Calculated properties

Q: What does r2SCAN give for HfMnAl in Imma, #74?
A: The calculated band gap with spin-orbit coupling is 0.00 eV.

Task: estimate the r2SCAN result for HfNbRh6 in P-6m2, #187.
Answer: calculated band gap with spin-orbit coupling 0.00 eV

Task: estimate the HSE06 result for Ag3TeSe2 in P21/m, #11.
Answer: calculated band gap with spin-orbit coupling 0.00 eV

Q: What does HSE06 give for Ge2SbO6 in C2/c, #15?
A: The calculated band gap with spin-orbit coupling is 0.00 eV.

Q: What does HSE06 give for SrAgTe2 in I4/mmm, #139?
A: The calculated band gap with spin-orbit coupling is 0.00 eV.

Q: What does r2SCAN+rVV10 give for UCCl in C2/m, #12?
A: The calculated band gap with spin-orbit coupling is 0.00 eV.

Q: What does HSE06 give for Sc4TaN5 in Immm?
A: The calculated band gap with spin-orbit coupling is 0.00 eV.

Q: What does r2SCAN give for Sr2Pb2Cu3CmO8 in P2/m?
A: The calculated band gap with spin-orbit coupling is 0.30 eV.

Q: What does r2SCAN give for Nb2WRh9 in P4/mmm?
A: The calculated band gap with spin-orbit coupling is 0.00 eV.

Task: estimate the HSE06 result for Cs4TlSbCl12 in I41/amd, #141.
Answer: calculated band gap with spin-orbit coupling 1.92 eV

Q: What does HSE06 give for AuZnBi in Cmcm, #63?
A: The calculated band gap with spin-orbit coupling is 0.00 eV.

Task: estimate the r2SCAN result for Sc2RuIr3Si4 in P-4m2, #115.
Answer: calculated band gap with spin-orbit coupling 0.00 eV